DFT results

Formula & Space group & Case & Method & Result \\
\hline
Nb2SC & Imm2 & (010) surface, 6.4 Å film & PBE & mean distance to the closest neighbouring atom 2.190 Å; slab thickness d between the centres of the outermost atoms 7.857 Å; shortest interatomic distance 2.052 Å \\
ZrSeTe & P3m1 & sheet, 4 layers & PBE+D3(BJ) & mean distance to the closest neighbouring atom 2.752 Å; z_max − z_min of the atomic positions 22.48 Å; mean layer spacing 6.352 Å \\
SbTe2I & Pmma & (001) surface, 5.7 Å film & PBEsol & mean distance to the closest neighbouring atom 2.971 Å; slab thickness d between the centres of the outermost atoms 3.473 Å; shortest interatomic distance 2.774 Å \\
3R-TaSe2 & R3m & sheet, 2 layers & PBE+D3(BJ) & mean distance to the closest neighbouring atom 2.598 Å; z_max − z_min of the atomic positions 9.665 Å; mean layer spacing 6.296 Å \\